Sr3CaAu6Sn4 (space group R-3m) by r²SCAN => hyperbolic bandwidth 0.00 eV, average interband ε₂ between 800 and 2500 nm 38
Ag2 Ca3 Pd1 (space group Cmmm, #65) by r²SCAN => hyperbolic bandwidth 0.00 eV, average interband ε₂ between 800 and 2500 nm 16
Nb5Rh6Au (space group Immm) by r²SCAN => hyperbolic bandwidth 0.00 eV, average interband ε₂ between 800 and 2500 nm 69
La4ZnTe3 (space group Cmmm) by r2SCAN+rVV10 => hyperbolic bandwidth 0.00 eV, average interband ε₂ between 800 and 2500 nm 24
Ag4 Ga4 Zn3 (space group Pmmm, #47) by r²SCAN => hyperbolic bandwidth 0.00 eV, average interband ε₂ between 800 and 2500 nm 68
Ag4 Sr2 Zn5 (space group Fmmm, #69) by r²SCAN => hyperbolic bandwidth 0.00 eV, average interband ε₂ between 800 and 2500 nm 31
Ba2CaAu4Ga3 (space group P-4m2) by r²SCAN => hyperbolic bandwidth 0.00 eV, average interband ε₂ between 800 and 2500 nm 39
Hf4 In1 Sn1 (space group Cmmm, #65) by r²SCAN => hyperbolic bandwidth 0.00 eV, average interband ε₂ between 800 and 2500 nm 27
La4 Mg3 (space group I4/mmm, #139) by r²SCAN => hyperbolic bandwidth 0.00 eV, average interband ε₂ between 800 and 2500 nm 47
Ni5 Sb1 Se2 (space group I4/mmm, #139) by r2SCAN+rVV10 => hyperbolic bandwidth 0.00 eV, average interband ε₂ between 800 and 2500 nm 28
Ca1 Sc1 Sn6 (space group P4/mmm, #123) by r²SCAN => hyperbolic bandwidth 0.00 eV, average interband ε₂ between 800 and 2500 nm 75
Ba2Pt3Zn6 (space group P-62m) by r²SCAN => hyperbolic bandwidth 0.00 eV, average interband ε₂ between 800 and 2500 nm 35
Sc4Ni3Rh (space group Pmmm) by r²SCAN => hyperbolic bandwidth 0.00 eV, average interband ε₂ between 800 and 2500 nm 22
Cu1 Y3 (space group Immm, #71) by r²SCAN => hyperbolic bandwidth 0.00 eV, average interband ε₂ between 800 and 2500 nm 32
Mg8Bi (space group I4/mmm) by r²SCAN => hyperbolic bandwidth 0.00 eV, average interband ε₂ between 800 and 2500 nm 65
Ca1 La1 Pt1 Sr2 (space group P4/mmm, #123) by r²SCAN => hyperbolic bandwidth 0.00 eV, average interband ε₂ between 800 and 2500 nm 28
Al1 Fe1 Hf4 (space group P4/mcc, #124) by r²SCAN => hyperbolic bandwidth 0.00 eV, average interband ε₂ between 800 and 2500 nm 39
Al5 Ca1 Pt3 (space group Cmcm, #63) by r²SCAN => hyperbolic bandwidth 0.00 eV, average interband ε₂ between 800 and 2500 nm 38
Ti3PdO (space group I4/mcm) by r²SCAN => hyperbolic bandwidth 0.00 eV, average interband ε₂ between 800 and 2500 nm 39
Pd6 Sn4 Sr1 (space group P6̄m2, #187) by r²SCAN => hyperbolic bandwidth 0.00 eV, average interband ε₂ between 800 and 2500 nm 44
Co2Ir (space group Immm) by r²SCAN => hyperbolic bandwidth 0.00 eV, average interband ε₂ between 800 and 2500 nm 46
Co1 Zr2 (space group C2/m, #12) by r²SCAN => hyperbolic bandwidth 0.00 eV, average interband ε₂ between 800 and 2500 nm 46
Mo2 Ti1 (space group Fmmm, #69) by r²SCAN => hyperbolic bandwidth 0.00 eV, average interband ε₂ between 800 and 2500 nm 39
La2SbO2 (space group I4/mmm) by r²SCAN => hyperbolic bandwidth 1.65 eV, average interband ε₂ between 800 and 2500 nm 0.10